A neutral nitrogen interstitial in Pd5AuCu2 (#139) (32-atom cell, from the pure elements) was studied in r²SCAN, where its formation energy E_f equals 1.80 eV. A neutral copper interstitial in InGa5Al2N8 (#156) (48-atom cell, from the pure elements) was studied in r²SCAN, where its formation energy E_f equals 4.41 eV. Within PBEsol+D3, a neutral In vacancy (site 1 of 2) in In3Ga5Sb8 (P-4m2) (32-atom cell, from the pure elements) (remark: doubtful: it includes the strain energy of another functional's geometry) is found to have a formation energy E_f of 1.74 eV. A neutral Zn vacancy (site 1 of 4) in AgZn7Ga4 (P-3m1) (48-atom cell, from the pure elements) was studied in PET-MAD-S 1.6 (machine-learned potential) (remark: doubtful: it relaxed to a cell whose proportions differ from the given one's by over 8%), where its formation energy E_f equals 0.01 eV. Within MACE-MPA-0 (machine-learned potential), a neutral Pd-on-Mg antisite (next to 4 Hf, 2 Mg and 8 Pd) in Mg3HfPd4 (I4/mmm) (32-atom cell, from the pure elements) is found to have a formation energy E_f of 0.45 eV. A neutral iodine-site vacancy (site 1 of 3) in La6Ge3I5 (#2) (28-atom cell, from the pure elements) was studied in r2SCAN+SOC (remark: doubtful: it includes the strain energy of another functional's geometry), where its formation energy E_f equals 3.86 eV. A neutral Ag vacancy (next to 2 Ag and 11 Co) in Co5NiAg2 (Cm) (24-atom cell, from the pure elements) was studied in HSE (remark: doubtful: it includes the strain energy of another functional's geometry), where its formation energy E_f equals -0.06 eV. A neutral hydrogen interstitial in PtNi3 (#65) (32-atom cell, Ni-rich) was studied in GGA-PBEsol, where its formation energy E_f equals 0.17 eV. A neutral hydrogen interstitial in KAg3CdC6N6 (#149) (34-atom cell, from the pure elements) was studied in r²SCAN (remark: doubtful: it relaxed to a cell whose proportions differ from the given one's by over 8%), where its formation energy E_f equals 1.52 eV. Within r²SCAN, a neutral nitrogen interstitial in Ag4Al7 (#1) (33-atom cell, Al-rich) is found to have a formation energy E_f of -0.70 eV. A neutral oxygen-site vacancy (next to 3 Sc and 1 Zn) in Sc4CdZnO8 (#216) (28-atom cell, from the pure elements) was studied in r²SCAN, where its formation energy E_f equals 6.05 eV. Within PET-MAD-S 1.6 (machine-learned potential), the neutral tin self-interstitial in Pb6CdSnS8 (#10) (32-atom cell, from the pure elements) is found to have a formation energy E_f of 2.68 eV. Within TM, a neutral gallium-on-aluminum antisite (next to 2 As and 2 P) in Ga2Al2P3As (#6) (32-atom cell, from the pure elements) (remark: doubtful: it includes the strain energy of another functional's geometry) is found to have a formation energy E_f of 0.26 eV. A neutral hafnium-site vacancy in Hf2Zr2NbS10 (#164) (45-atom cell, from the pure elements) was studied in LDA (remark: doubtful: it includes the strain energy of another functional's geometry), where its formation energy E_f equals 7.52 eV. A neutral O interstitial in Ba2TiRuO6 (I4/mmm) (30-atom cell, from the pure elements) was studied in rev-vdW-DF2 (remark: doubtful: it includes the strain energy of another functional's geometry), where its formation energy E_f equals 2.13 eV. Within r²SCAN, a neutral sulfur-site vacancy in K2Ag2ZrS4 (#5) (36-atom cell, from the pure elements) (remark: doubtful: it includes the strain energy of another functional's geometry) is found to have a formation energy E_f of 2.93 eV. Within r2SCAN+D3(BJ), a neutral zirconium-site vacancy in HfZrN2 (#59) (32-atom cell, from the pure elements) is found to have a formation energy E_f of 4.15 eV. A neutral arsenic-site vacancy in H2MnAsO5 (#15) (36-atom cell, from the pure elements) was studied in HSE (remark: not the ground state; doubtful), where its formation energy E_f equals 12.01 eV. Within SevenNet-l3i5+D3(BJ) (machine-learned potential), a neutral O vacancy (site 1 of 10) in Ta3NbO10 (P1) (28-atom cell, from the pure elements) is found to have a formation energy E_f of 5.81 eV. Within SG4, a neutral scandium-site vacancy (next to 8 Pd and 6 Sc) in Sc4Pd3Zn (#123) (32-atom cell, from the pure elements) is found to have a formation energy E_f of 2.56 eV. A neutral sodium-on-rubidium antisite in RbNaSe (#129) (24-atom cell, from the pure elements) was studied in MACE-MPA-0 (machine-learned potential), where its formation energy E_f equals 0.56 eV. A neutral N interstitial in VRh3 (P63/mmc) (24-atom cell, V-rich) was studied in HSE (remark: doubtful: it includes the strain energy of another functional's geometry), where its formation energy E_f equals 0.93 eV. Within GGA-PBEsol, a neutral copper-site vacancy (4-fold site) in MnCu2O5 (#12) (32-atom cell, from the pure elements) (remark: doubtful) is found to have a formation energy E_f of 2.21 eV. Within r²SCAN, a neutral Pd interstitial in Rb2PdSe2 (Immm) (35-atom cell, from the pure elements) is found to have a formation energy E_f of 1.44 eV.